Simulation summary

Task: estimate the PET-OMat-S (machine-learned potential) result for Ni4AgAl5 (space group P4/mmm).
Answer: incompressibility 140 GPa

Task: estimate the HSE06 result for Ca2InBi5 (space group No. 139).
Answer: volume 29.9 Å³/atom